Relaxed structures from a DFT study of the reaction O-H* + Ti(OiPr)4 → O-Ti(OiPr)3* + iPrOH (first ligand exchange) on hydroxylated wurtzite ZnO(0001), with 5.6 bridging OH per nm²

They can include metastable forms and reference structures, such as a clean host or a free molecule. Learned potentials proposed many of the starting structures, and made any amorphous part.

A slab (C12H40O58TiZn48), relaxed in r2SCAN+rVV10 with the first 54 atoms held:
159
Lattice="11.174 0 0 -5.587 9.677 0 0 0 32.5" pbc="T T F"
H 0.863 1.576 6
H 6.45 1.576 6
H 0.863 4.802 6
H 6.45 4.801 6
H 0.863 8.027 6
H 6.45 8.027 6
O 0.86 1.577 6.964
O 6.447 1.577 6.964
O 3.672 3.197 6.997
O 9.259 3.197 6.997
O 0.86 4.803 6.964
O 6.447 4.803 6.964
O -1.915 6.423 6.997
O 3.672 6.423 6.997
O 0.86 8.028 6.964
O 6.447 8.029 6.964
O -1.915 9.648 6.997
O 3.672 9.649 6.997
Zn 4.475 1.585 7.592
Zn 10.062 1.585 7.592
Zn 1.898 3.19 7.625
Zn 7.486 3.19 7.625
Zn -1.112 4.81 7.592
Zn 4.475 4.81 7.592
Zn -3.689 6.416 7.625
Zn 1.899 6.416 7.625
Zn -1.112 8.036 7.592
Zn 4.475 8.036 7.592
Zn -3.689 9.642 7.625
Zn 1.898 9.642 7.625
O 4.606 1.587 9.586
O 10.193 1.587 9.586
O 1.751 3.179 9.559
O 7.339 3.179 9.559
O -0.981 4.812 9.586
O 4.606 4.812 9.586
O 1.752 6.405 9.559
O 7.339 6.405 9.559
O -0.981 8.038 9.586
O 4.606 8.038 9.586
O -3.836 9.63 9.559
O 1.751 9.63 9.559
Zn 3.638 3.2 10.166
Zn 9.225 3.2 10.166
Zn -1.949 6.425 10.166
Zn 3.638 6.425 10.166
Zn -1.949 9.651 10.166
Zn 3.638 9.651 10.166
Zn 0.864 1.565 10.272
Zn 6.451 1.565 10.272
Zn 0.864 4.791 10.272
Zn 6.451 4.79 10.272
Zn 0.864 8.016 10.272
Zn 6.451 8.016 10.272
O 3.596 3.164 12.138
O 9.196 3.226 12.126
O 3.583 6.407 12.136
O -1.992 6.453 12.117
O -1.97 9.615 12.125
O 3.583 9.671 12.144
O 0.868 1.565 12.231
O 6.48 1.595 12.242
O 0.895 4.774 12.236
O 6.451 4.803 12.215
O 0.912 8.03 12.241
O 6.419 8.007 12.201
Zn 4.563 1.552 12.711
Zn 10.129 1.608 12.718
Zn -1.028 4.849 12.698
Zn 4.547 4.794 12.706
Zn 4.524 8.036 12.712
Zn -0.997 8.02 12.759
Zn -3.801 9.595 12.85
Zn 1.796 3.158 12.937
Zn 7.394 3.227 12.919
Zn 7.368 6.42 12.905
Zn 1.78 6.397 12.952
Zn 1.781 9.655 12.965
O 4.557 1.482 14.648
O 4.498 4.744 14.639
O -1.026 4.955 14.612
O 4.432 8.057 14.643
O 10.105 1.687 14.664
O -0.929 8.02 14.689
O -3.823 9.528 14.808
O 7.439 3.305 14.916
O 7.343 6.442 14.853
O 7.361 0.061 15.004
O 1.806 3.065 14.982
O 1.778 6.324 14.962
Zn 3.708 6.385 15.346
Zn -1.945 9.565 15.34
Zn 9.292 0.039 15.367
Zn 0.742 1.425 15.386
Zn 6.352 1.721 15.426
Zn 3.741 3.108 15.359
Zn -1.832 3.344 15.38
Zn -1.959 6.498 15.413
Zn 0.732 4.704 15.457
Zn 6.28 4.855 15.537
Zn 6.234 7.997 15.539
Zn 0.801 8.021 15.568
O 10.924 0.068 16.647
O 5.342 6.395 16.642
O 5.341 3.047 16.687
O -0.496 3.822 16.845
H 2.973 7.887 17.149
O -1.54 9.374 17.21
O -1.557 6.6 17.308
H 2.233 5.525 17.39
O 0.951 7.921 17.503
H 10.908 0.076 17.609
H 4.33 0.519 17.623
H 5.291 2.966 17.645
H -0.216 3.233 17.551
H -1.201 5.732 17.55
H 5.299 6.395 17.602
C 2.263 7.625 17.965
H -3.891 8.192 18.042
C 2.421 6.14 18.279
H 3.427 5.912 18.642
Ti -0.816 8.03 18.662
H 2.504 9.537 18.942
H 1.697 5.862 19.042
C -3.805 8.171 19.145
H 7.029 6.04 19.195
C 2.648 8.479 19.162
H 1.691 0.652 19.257
H 3.963 2.129 19.348
H 3.695 8.302 19.423
H 5.559 7.009 19.499
O -2.464 8.09 19.498
H -5.471 9.534 19.534
O -0.177 9.585 19.481
H 0.079 4.094 19.598
C 6.638 6.941 19.673
C -4.391 9.464 19.706
H 5.641 2.538 19.805
O -0.214 6.7 19.796
H 2.027 8.229 20.023
H -1.876 5.553 20.117
C 4.703 2.092 20.154
C 4.95 0.648 20.581
C -0.101 4.452 20.614
C -0.897 5.75 20.58
H 6.794 6.853 20.751
H -4.231 9.501 20.786
H 3.996 0.219 20.926
H 4.325 2.698 20.981
H 0.866 4.612 21.096
H -0.64 3.679 21.167
H 6.919 0.993 21.393
C 5.965 0.565 21.712
H -1.688 7.244 21.909
C -1.126 6.311 21.975
H 0.544 9.2 21.987
H -0.167 6.511 22.458
H 5.617 1.107 22.594
H -1.686 5.605 22.594

A slab (C12H40O58TiZn48), relaxed in r2SCAN+rVV10 with the first 54 atoms held:
159
Lattice="11.174 0 0 -5.587 9.677 0 0 0 32.5" pbc="T T F"
H 0.863 1.576 6
H 6.45 1.576 6
H 0.863 4.802 6
H 6.45 4.801 6
H 0.863 8.027 6
H 6.45 8.027 6
O 0.86 1.577 6.964
O 6.447 1.577 6.964
O 3.672 3.197 6.997
O 9.259 3.197 6.997
O 0.86 4.803 6.964
O 6.447 4.803 6.964
O -1.915 6.423 6.997
O 3.672 6.423 6.997
O 0.86 8.028 6.964
O 6.447 8.029 6.964
O -1.915 9.648 6.997
O 3.672 9.649 6.997
Zn 4.475 1.585 7.592
Zn 10.062 1.585 7.592
Zn 1.898 3.19 7.625
Zn 7.486 3.19 7.625
Zn -1.112 4.81 7.592
Zn 4.475 4.81 7.592
Zn -3.689 6.416 7.625
Zn 1.899 6.416 7.625
Zn -1.112 8.036 7.592
Zn 4.475 8.036 7.592
Zn -3.689 9.642 7.625
Zn 1.898 9.642 7.625
O 4.606 1.587 9.586
O 10.193 1.587 9.586
O 1.751 3.179 9.559
O 7.339 3.179 9.559
O -0.981 4.812 9.586
O 4.606 4.812 9.586
O 1.752 6.405 9.559
O 7.339 6.405 9.559
O -0.981 8.038 9.586
O 4.606 8.038 9.586
O -3.836 9.63 9.559
O 1.751 9.63 9.559
Zn 3.638 3.2 10.166
Zn 9.225 3.2 10.166
Zn -1.949 6.425 10.166
Zn 3.638 6.425 10.166
Zn -1.949 9.651 10.166
Zn 3.638 9.651 10.166
Zn 0.864 1.565 10.272
Zn 6.451 1.565 10.272
Zn 0.864 4.791 10.272
Zn 6.451 4.79 10.272
Zn 0.864 8.016 10.272
Zn 6.451 8.016 10.272
O 3.596 3.163 12.14
O 9.196 3.226 12.125
O 3.582 6.408 12.136
O -1.991 6.454 12.117
O -1.971 9.618 12.125
O 3.583 9.671 12.143
O 0.869 1.563 12.231
O 6.478 1.594 12.242
O 0.897 4.775 12.236
O 6.449 4.803 12.214
O 0.912 8.028 12.242
O 6.421 8.012 12.202
Zn 4.562 1.551 12.718
Zn 10.13 1.607 12.717
Zn -1.026 4.848 12.694
Zn 4.545 4.795 12.704
Zn 4.525 8.037 12.711
Zn -0.998 8.024 12.757
Zn 1.794 3.158 12.937
Zn 7.393 3.226 12.916
Zn 7.367 6.421 12.899
Zn -3.798 9.596 12.859
Zn 1.781 6.396 12.957
Zn 1.781 9.654 12.964
O 4.494 4.748 14.637
O -1.024 4.954 14.607
O 4.435 8.057 14.641
O 4.557 1.483 14.657
O 10.104 1.689 14.661
O -0.933 8.029 14.686
O 7.341 6.442 14.846
O -3.814 9.531 14.819
O 7.437 3.305 14.913
O 7.361 0.061 15.001
O 1.803 3.066 14.982
O 1.778 6.322 14.97
Zn 9.292 0.04 15.365
Zn 0.74 1.428 15.393
Zn 6.355 1.721 15.422
Zn 3.737 3.112 15.354
Zn -1.833 3.345 15.375
Zn 3.707 6.389 15.351
Zn -1.962 6.5 15.395
Zn -1.94 9.567 15.369
Zn 0.732 4.706 15.46
Zn 6.279 4.856 15.532
Zn 6.235 7.998 15.537
Zn 0.793 8.022 15.568
O 10.921 0.069 16.642
O 5.35 6.395 16.641
O 5.339 3.055 16.686
O -0.503 3.823 16.839
H 2.968 7.887 17.047
O -1.504 9.38 17.237
O -1.535 6.603 17.283
H -1.188 5.726 17.51
O 0.967 7.93 17.495
H 10.893 0.089 17.603
H 4.401 0.525 17.625
H 5.299 3.029 17.647
H -0.252 3.265 17.58
H 2.251 5.572 17.625
H 5.313 6.403 17.601
C 2.303 7.722 17.924
H -3.878 8.229 18.014
C 2.512 6.293 18.41
H 8.139 0.074 18.627
H 3.549 6.118 18.708
Ti -0.803 7.992 18.677
C 2.737 8.732 18.976
H 1.801 0.737 19.097
C -3.794 8.25 19.119
H 3.803 8.611 19.187
H 0.537 4.12 19.346
H 1.863 6.108 19.262
H 6.938 6.145 19.301
H 0.21 0.038 19.5
H 6.073 2.346 19.504
H 5.503 7.198 19.463
O -2.464 8.091 19.481
O -0.1 9.478 19.542
H -1.727 5.183 19.594
C -4.294 9.602 19.622
O -0.246 6.592 19.748
C 6.568 7.095 19.695
H 2.175 8.594 19.899
H 4.009 1.068 20.174
C 0.083 4.289 20.325
C -0.896 5.456 20.266
C 5.013 0.728 20.482
C 5.952 1.929 20.508
H -0.421 3.374 20.646
H 1.509 0.017 20.689
H 6.666 7.074 20.783
H 6.942 1.621 20.854
H 0.887 4.506 21.034
H 5.579 2.713 21.17
C -1.47 5.77 21.639
H -2.16 6.61 21.568
H -1.371 8.908 21.805
C 4.896 0.081 21.854
H -2.003 4.906 22.045
H 0.289 9.4 22.179
H -0.663 6.037 22.325
H 4.522 0.794 22.594

A slab (C12H40O58TiZn48), relaxed in r2SCAN+rVV10 with the first 54 atoms held:
159
Lattice="11.174 0 0 -5.587 9.677 0 0 0 32.5" pbc="T T F"
H 0.863 1.576 6
H 6.45 1.576 6
H 0.863 4.802 6
H 6.45 4.801 6
H 0.863 8.027 6
H 6.45 8.027 6
O 0.86 1.577 6.964
O 6.447 1.577 6.964
O 3.672 3.197 6.997
O 9.259 3.197 6.997
O 0.86 4.803 6.964
O 6.447 4.803 6.964
O -1.915 6.423 6.997
O 3.672 6.423 6.997
O 0.86 8.028 6.964
O 6.447 8.029 6.964
O -1.915 9.648 6.997
O 3.672 9.649 6.997
Zn 4.475 1.585 7.592
Zn 10.062 1.585 7.592
Zn 1.898 3.19 7.625
Zn 7.486 3.19 7.625
Zn -1.112 4.81 7.592
Zn 4.475 4.81 7.592
Zn -3.689 6.416 7.625
Zn 1.899 6.416 7.625
Zn -1.112 8.036 7.592
Zn 4.475 8.036 7.592
Zn -3.689 9.642 7.625
Zn 1.898 9.642 7.625
O 4.606 1.587 9.586
O 10.193 1.587 9.586
O 1.751 3.179 9.559
O 7.339 3.179 9.559
O -0.981 4.812 9.586
O 4.606 4.812 9.586
O 1.752 6.405 9.559
O 7.339 6.405 9.559
O -0.981 8.038 9.586
O 4.606 8.038 9.586
O -3.836 9.63 9.559
O 1.751 9.63 9.559
Zn 3.638 3.2 10.166
Zn 9.225 3.2 10.166
Zn -1.949 6.425 10.166
Zn 3.638 6.425 10.166
Zn -1.949 9.651 10.166
Zn 3.638 9.651 10.166
Zn 0.864 1.565 10.272
Zn 6.451 1.565 10.272
Zn 0.864 4.791 10.272
Zn 6.451 4.79 10.272
Zn 0.864 8.016 10.272
Zn 6.451 8.016 10.272
O 3.615 3.156 12.135
O 9.196 3.216 12.125
O -1.996 6.447 12.136
O 3.578 6.405 12.134
O -1.991 9.619 12.129
O 3.586 9.658 12.129
O 0.874 1.565 12.217
O 6.463 1.602 12.239
O 0.896 4.782 12.239
O 6.462 4.824 12.218
O 0.895 8.022 12.237
O 6.441 8.018 12.215
Zn 4.551 1.535 12.738
Zn 10.141 1.592 12.696
Zn -1.028 4.838 12.693
Zn 4.554 4.794 12.693
Zn 4.538 8.03 12.692
Zn -1.013 8.036 12.764
Zn 1.807 3.152 12.913
Zn 7.388 3.231 12.903
Zn 7.365 6.43 12.946
Zn -3.808 9.62 12.915
Zn 1.778 9.653 12.927
Zn 1.779 6.405 12.951
O 10.105 1.633 14.63
O 4.509 4.752 14.619
O -1.022 4.89 14.623
O 4.447 8.031 14.619
O 4.546 1.441 14.687
O -0.949 8.044 14.696
O 7.363 0.058 14.923
O 1.848 3.089 14.922
O 7.431 3.309 14.9
O 7.344 6.45 14.93
O -3.846 9.604 14.871
O 1.764 6.346 14.992
Zn 9.297 0.006 15.31
Zn 3.755 3.109 15.339
Zn -1.846 3.272 15.329
Zn 3.688 6.379 15.336
Zn 6.355 1.715 15.379
Zn 0.759 4.683 15.404
Zn -1.936 6.478 15.376
Zn -1.963 9.555 15.438
Zn 0.695 1.529 15.53
Zn 6.254 4.851 15.579
Zn 0.798 8.034 15.561
Zn 6.219 8.035 15.557
O 5.357 3.115 16.655
O -0.269 3.345 16.685
O 5.218 6.399 16.669
O 5.352 9.676 16.683
O -0.979 6.489 17.077
H 2.928 8.679 17.141
H 7.525 1.265 17.244
O -1.79 9.144 17.34
H -0.785 5.597 17.386
O 0.934 8.395 17.48
H 5.281 2.953 17.601
H -0.285 3.303 17.646
H 5.1 6.425 17.622
H 5.205 9.651 17.634
H -3.768 7.157 17.826
H -2.631 9.28 17.787
C 2.182 8.889 17.936
H -2.803 4.922 18.123
C 7.734 0.718 18.17
H 1.663 4.581 18.465
H 6.652 4.871 18.547
H 8.691 1.085 18.552
Ti -0.708 7.853 18.66
C 7.625 5.281 18.837
H 6.952 0.954 18.889
C -3.579 6.809 18.861
H 2.732 7.096 19.01
H 4.722 1.473 19.226
H -0.728 4.743 19.227
C 2.693 8.172 19.178
O -2.375 7.334 19.311
H 3.696 8.535 19.42
C 1.382 4.428 19.511
O 0.241 6.525 19.517
H 5.503 6.888 19.516
H 2.566 0.407 19.74
H 1.273 3.355 19.691
H -4.773 8.405 19.717
H 7.882 4.898 19.828
C 0.091 5.177 19.834
C 6.477 7.316 19.768
O -0.435 9.25 19.828
H 2.037 8.354 20.03
C 4.656 0.843 20.135
H 2.194 4.8 20.14
C 3.193 0.772 20.555
H 6.703 7.047 20.802
H 2.833 1.758 20.858
H 6.557 1.499 20.952
C 5.504 1.467 21.237
C -0.307 5.031 21.296
H 3.083 0.08 21.392
H 5.171 2.484 21.455
H -1.217 5.603 21.484
H -0.483 3.985 21.557
H 0.486 5.425 21.935
H 5.419 0.869 22.147

A slab (C12H40O58TiZn48), relaxed in r2SCAN+rVV10 with the first 54 atoms held:
159
Lattice="11.174 0 0 -5.587 9.677 0 0 0 32.5" pbc="T T F"
H 0.863 1.576 6
H 6.45 1.576 6
H 0.863 4.802 6
H 6.45 4.802 6
H 0.863 8.027 6
H 6.45 8.027 6
O 0.86 1.577 6.964
O 6.447 1.577 6.964
O 3.672 3.197 6.997
O 9.259 3.197 6.997
O 0.86 4.803 6.964
O 6.447 4.803 6.964
O -1.915 6.423 6.997
O 3.672 6.423 6.997
O 0.86 8.028 6.964
O 6.447 8.029 6.964
O -1.915 9.648 6.997
O 3.672 9.648 6.997
Zn 4.475 1.585 7.592
Zn 10.062 1.585 7.592
Zn 1.898 3.19 7.626
Zn 7.486 3.19 7.626
Zn -1.112 4.81 7.592
Zn 4.475 4.81 7.592
Zn -3.688 6.416 7.626
Zn 1.898 6.416 7.626
Zn -1.112 8.036 7.592
Zn 4.475 8.036 7.592
Zn -3.688 9.642 7.626
Zn 1.898 9.642 7.626
O 4.606 1.587 9.586
O 10.193 1.587 9.586
O 1.752 3.179 9.559
O 7.339 3.179 9.559
O -0.981 4.812 9.586
O 4.606 4.812 9.586
O 1.752 6.405 9.559
O 7.339 6.405 9.559
O -0.981 8.038 9.586
O 4.606 8.038 9.586
O -3.836 9.63 9.559
O 1.752 9.63 9.559
Zn 3.638 3.2 10.166
Zn 9.225 3.2 10.166
Zn -1.949 6.425 10.166
Zn 3.638 6.425 10.166
Zn -1.949 9.651 10.166
Zn 3.638 9.651 10.166
Zn 0.864 1.565 10.272
Zn 6.451 1.565 10.272
Zn 0.864 4.791 10.272
Zn 6.451 4.79 10.272
Zn 0.864 8.016 10.272
Zn 6.451 8.016 10.272
O 9.215 0.021 12.128
O 3.586 3.171 12.119
O -1.994 6.384 12.149
O 3.579 6.42 12.123
O -1.978 9.609 12.139
O 0.888 1.547 12.228
O 6.461 1.602 12.215
O 9.201 3.208 12.155
O 0.886 4.808 12.238
O 6.437 4.783 12.213
O 6.461 8.03 12.206
O 0.882 8.055 12.242
Zn 4.554 1.568 12.696
Zn 4.531 4.793 12.689
Zn -1.034 7.994 12.718
Zn 4.549 8.045 12.662
Zn 10.174 1.615 12.789
Zn -1.008 4.797 12.79
Zn 7.405 0.014 12.882
Zn 1.781 3.167 12.919
Zn 7.379 3.201 12.937
Zn 1.781 6.429 12.927
Zn 7.33 6.404 12.888
Zn -3.793 9.614 12.94
O 4.526 1.528 14.626
O 4.438 4.776 14.616
O 4.48 8.043 14.57
O -0.948 1.683 14.738
O -1.024 7.897 14.683
O -0.94 4.827 14.755
O 7.453 0.098 14.869
O 1.787 3.132 14.891
O 7.37 3.228 14.919
O 7.256 6.385 14.851
O -3.733 9.518 14.931
O 1.769 6.514 14.951
Zn -2.028 6.354 15.267
Zn 3.718 6.435 15.306
Zn -1.828 9.566 15.324
Zn 9.334 0.02 15.357
Zn 3.673 3.137 15.352
Zn 9.263 3.226 15.427
Zn 0.799 8.193 15.362
Zn 0.882 4.788 15.51
Zn 6.202 4.773 15.525
Zn 0.831 1.419 15.587
Zn 6.281 1.625 15.564
Zn 6.199 7.985 15.57
O -0.185 9.557 16.633
O 5.271 3.152 16.684
O 5.302 6.364 16.7
O 5.176 9.451 16.681
O -1.428 3.56 17.312
O -2.296 5.977 17.301
H 2.23 6.424 17.274
H -1.959 5.016 17.419
H -3.548 8.974 17.398
H 3.325 1.425 17.461
O 1.352 1.966 17.494
O 1.115 4.72 17.483
H -3.247 5.968 17.47
H 10.729 0.2 17.56
H 5.18 3.151 17.641
H 5.088 6.476 17.631
H -0.227 9.427 17.584
H -0.121 7.074 17.756
H 8.223 0.146 17.893
H 8.023 1.917 17.882
C 2.449 1.307 18.125
C 1.668 5.892 18.064
Ti -0.039 3.104 18.308
C -3.382 9.495 18.343
C 8.064 1.03 18.52
C 0.591 6.849 18.554
H 3.491 4.975 18.76
H -2.512 9.046 18.83
O -0.748 1.415 18.896
H 1.044 7.783 18.901
H 7.101 0.919 19.027
H -4.26 9.347 18.974
C 2.668 5.572 19.162
H 2.972 3.033 19.316
H 0.029 6.404 19.375
C 9.199 1.166 19.534
C 2.775 1.973 19.451
H 3.083 6.496 19.573
H 4.016 8.745 19.721
H 3.654 1.508 19.904
O -0.086 3.899 19.93
H 2.189 5.018 19.972
H -2.071 5.659 20.005
H 1.936 1.861 20.145
H 8.952 2.008 20.201
C 3.751 9.582 20.375
H 8.483 4.115 20.609
C -2.041 4.962 20.845
H 2.82 9.337 20.894
H 10.132 0.024 21.114
C -0.619 4.48 21.089
H 0.007 5.355 21.332
H -2.435 5.465 21.731
H -1.149 2.622 22.054
C -0.526 3.497 22.247
H 0.505 3.163 22.377
H -0.86 3.965 23.176

A slab (C9H32O57TiZn48), relaxed in r2SCAN+rVV10 with the first 54 atoms held:
147
Lattice="11.174 0 0 -5.587 9.677 0 0 0 32.5" pbc="T T F"
H 0.863 1.576 6
H 6.45 1.576 6
H 0.863 4.802 6
H 6.45 4.801 6
H 0.863 8.027 6
H 6.45 8.027 6
O 0.86 1.577 6.964
O 6.447 1.577 6.964
O 3.672 3.197 6.997
O 9.259 3.197 6.997
O 0.86 4.803 6.964
O 6.447 4.803 6.964
O -1.915 6.423 6.997
O 3.672 6.423 6.997
O 0.86 8.028 6.964
O 6.447 8.029 6.964
O -1.915 9.648 6.997
O 3.672 9.649 6.997
Zn 4.475 1.585 7.592
Zn 10.062 1.585 7.592
Zn 1.898 3.19 7.625
Zn 7.486 3.19 7.625
Zn -1.112 4.81 7.592
Zn 4.475 4.81 7.592
Zn -3.689 6.416 7.625
Zn 1.899 6.416 7.625
Zn -1.112 8.036 7.592
Zn 4.475 8.036 7.592
Zn -3.689 9.642 7.625
Zn 1.898 9.642 7.625
O 4.606 1.587 9.586
O 10.193 1.587 9.586
O 1.751 3.179 9.559
O 7.339 3.179 9.559
O -0.981 4.812 9.586
O 4.606 4.812 9.586
O 1.752 6.405 9.559
O 7.339 6.405 9.559
O -0.981 8.038 9.586
O 4.606 8.038 9.586
O -3.836 9.63 9.559
O 1.751 9.63 9.559
Zn 3.638 3.2 10.166
Zn 9.225 3.2 10.166
Zn -1.949 6.425 10.166
Zn 3.638 6.425 10.166
Zn -1.949 9.651 10.166
Zn 3.638 9.651 10.166
Zn 0.864 1.565 10.272
Zn 6.451 1.565 10.272
Zn 0.864 4.791 10.272
Zn 6.451 4.79 10.272
Zn 0.864 8.016 10.272
Zn 6.451 8.016 10.272
O 3.62 3.15 12.136
O 9.198 3.216 12.121
O -1.998 6.449 12.133
O 3.573 6.402 12.136
O -1.989 9.618 12.134
O 3.595 9.656 12.128
O 0.878 1.57 12.212
O 6.465 1.605 12.241
O 0.903 4.781 12.234
O 6.458 4.821 12.216
O 0.889 8.025 12.249
O 6.436 8.022 12.212
Zn 4.554 1.532 12.749
Zn 10.149 1.595 12.694
Zn -1.022 4.84 12.68
Zn 4.551 4.791 12.695
Zn 4.536 8.023 12.699
Zn -1.024 8.032 12.783
Zn 1.81 3.152 12.92
Zn 7.394 3.235 12.902
Zn 7.359 6.432 12.935
Zn -3.813 9.624 12.912
Zn 1.79 9.661 12.91
Zn 1.775 6.399 12.956
O 10.117 1.637 14.621
O 4.504 4.746 14.621
O -1.007 4.901 14.602
O 4.432 8.014 14.626
O 4.568 1.43 14.704
O -0.973 8.028 14.725
O 7.396 0.077 14.922
O 1.862 3.088 14.92
O 7.45 3.318 14.896
O 7.321 6.452 14.91
O -3.864 9.608 14.863
O 1.748 6.353 15.006
Zn 9.324 0.01 15.316
Zn 3.764 3.1 15.341
Zn -1.822 3.284 15.328
Zn 6.381 1.733 15.387
Zn 0.747 4.667 15.439
Zn -1.955 6.436 15.372
Zn 3.68 6.364 15.353
Zn -1.985 9.559 15.444
Zn 0.836 8.081 15.476
Zn 0.697 1.534 15.551
Zn 6.255 4.854 15.575
Zn 6.214 8.03 15.553
O 5.391 3.117 16.66
O -0.239 3.284 16.656
O 5.219 6.381 16.678
O 5.325 9.657 16.677
O -1.319 6.294 17.19
H 7.209 0.616 17.329
O 0.559 8.532 17.372
O -1.993 9.215 17.366
H 5.328 3.02 17.615
H -0.37 3.553 17.572
H 1.565 5.693 17.625
H 5.121 6.367 17.634
H 5.169 9.632 17.625
H 3.165 8.358 17.778
H -2.857 9.334 17.774
H -3.977 7.294 18.001
C 1.342 9.498 18.051
Ti -1.017 7.575 18.295
H 2.1 4.255 18.539
C 1.834 5.314 18.617
C 2.626 8.876 18.579
H 5.199 0.892 18.778
H 7.969 5.101 18.773
H 2.713 5.869 18.955
H 3.281 9.642 19.005
C -3.802 7.147 19.086
C 6.131 0.479 19.169
H 6.243 5.275 19.165
H -0.149 4.832 19.284
C 7.248 5.655 19.379
O -2.515 7.589 19.418
H 2.381 8.148 19.354
O 0.189 6.838 19.514
H 6.712 1.279 19.634
C 0.663 5.522 19.582
H 5.315 7.663 19.597
H -4.724 9.029 19.618
C 6.337 7.966 19.847
H 0.309 9.427 19.95
H 7.466 5.475 20.434
H 6.482 7.841 20.922
C 1.061 5.201 21.014
H 1.437 4.18 21.104
H 1.844 5.89 21.339
H 0.204 5.322 21.678

A slab (C9H32O57TiZn48), relaxed in r2SCAN+rVV10 with the first 54 atoms held:
147
Lattice="11.174 0 0 -5.587 9.677 0 0 0 32.5" pbc="T T F"
H 0.863 1.576 6
H 6.45 1.576 6
H 0.863 4.802 6
H 6.45 4.801 6
H 0.863 8.027 6
H 6.45 8.027 6
O 0.86 1.577 6.964
O 6.447 1.577 6.964
O 3.672 3.197 6.997
O 9.259 3.197 6.997
O 0.86 4.803 6.964
O 6.447 4.803 6.964
O -1.915 6.423 6.997
O 3.672 6.423 6.997
O 0.86 8.028 6.964
O 6.447 8.029 6.964
O -1.915 9.648 6.997
O 3.672 9.649 6.997
Zn 4.475 1.585 7.592
Zn 10.062 1.585 7.592
Zn 1.898 3.19 7.625
Zn 7.486 3.19 7.625
Zn -1.112 4.81 7.592
Zn 4.475 4.81 7.592
Zn -3.689 6.416 7.625
Zn 1.899 6.416 7.625
Zn -1.112 8.036 7.592
Zn 4.475 8.036 7.592
Zn -3.689 9.642 7.625
Zn 1.898 9.642 7.625
O 4.606 1.587 9.586
O 10.193 1.587 9.586
O 1.751 3.179 9.559
O 7.339 3.179 9.559
O -0.981 4.812 9.586
O 4.606 4.812 9.586
O 1.752 6.405 9.559
O 7.339 6.405 9.559
O -0.981 8.038 9.586
O 4.606 8.038 9.586
O -3.836 9.63 9.559
O 1.751 9.63 9.559
Zn 3.638 3.2 10.166
Zn 9.225 3.2 10.166
Zn -1.949 6.425 10.166
Zn 3.638 6.425 10.166
Zn -1.949 9.651 10.166
Zn 3.638 9.651 10.166
Zn 0.864 1.565 10.272
Zn 6.451 1.565 10.272
Zn 0.864 4.791 10.272
Zn 6.451 4.79 10.272
Zn 0.864 8.016 10.272
Zn 6.451 8.016 10.272
O 3.622 3.156 12.13
O 9.204 3.224 12.127
O -1.993 6.449 12.133
O 3.575 6.403 12.139
O -1.992 9.615 12.132
O 3.585 9.655 12.134
O 0.873 1.569 12.212
O 6.481 1.598 12.24
O 0.901 4.783 12.24
O 6.455 4.811 12.211
O 6.427 8.031 12.207
O 0.889 8.023 12.257
Zn 4.562 1.535 12.718
Zn 10.143 1.592 12.694
Zn -1.021 4.845 12.698
Zn 4.551 4.792 12.701
Zn 4.532 8.027 12.707
Zn -1.024 8.034 12.788
Zn 1.814 3.149 12.907
Zn 7.397 3.233 12.905
Zn 7.353 6.433 12.904
Zn -3.815 9.625 12.911
Zn 1.785 9.654 12.936
Zn 1.78 6.401 12.961
O 10.104 1.632 14.623
O 4.511 4.742 14.629
O -1 4.922 14.632
O 4.427 8.017 14.636
O 4.588 1.438 14.658
O -0.982 8.031 14.734
O 1.876 3.077 14.902
O 7.457 3.316 14.902
O 7.296 6.457 14.858
O -3.865 9.609 14.864
O 7.376 0.052 14.966
O 1.765 6.343 15.022
Zn 9.312 0.008 15.335
Zn 3.777 3.085 15.33
Zn -1.813 3.288 15.326
Zn 6.379 1.728 15.394
Zn 0.776 4.655 15.416
Zn -1.992 6.448 15.363
Zn 3.707 6.36 15.357
Zn -1.98 9.59 15.414
Zn 0.812 8.047 15.51
Zn 6.222 8.029 15.549
Zn 0.691 1.534 15.551
Zn 6.274 4.857 15.564
O -0.197 3.28 16.642
O 5.389 3.077 16.658
O 5.28 6.37 16.685
O 5.312 9.664 16.677
O -1.724 6.447 17.258
H 7.27 0.339 17.42
O 0.514 8.322 17.445
O -1.873 9.523 17.355
H 5.28 2.911 17.599
H -0.32 3.457 17.58
H 5.202 6.346 17.643
H 3.166 8.043 17.61
H 5.206 9.647 17.632
H -2.728 9.651 17.783
C 1.405 9.204 18.119
Ti -1.263 7.739 18.296
C 2.668 8.446 18.498
H 0.827 5.49 18.719
H 5.888 7.864 18.824
H -1.486 4.571 18.902
H 5.408 0.672 19.038
H 3.377 9.091 19.024
H 2.405 7.612 19.151
C 6.333 0.171 19.331
O -2.774 8.209 19.326
H -3.497 6.3 19.595
H -0.298 3.488 19.701
C -0.778 4.473 19.729
C 0.256 5.594 19.664
O -0.388 6.841 19.682
H 7.002 0.912 19.774
C 6.132 7.759 19.884
C -3.594 7.308 20.034
H 0.52 9.096 20.09
H 5.436 7.049 20.342
H 5.995 8.733 20.363
H -1.337 4.544 20.665
H 1.771 4.558 20.823
C 1.227 5.506 20.833
H 1.95 6.322 20.803
C -3.17 7.249 21.494
H -2.118 6.971 21.56
H 0.676 5.58 21.773
H 7.406 6.522 22.049
H -3.298 8.231 21.955
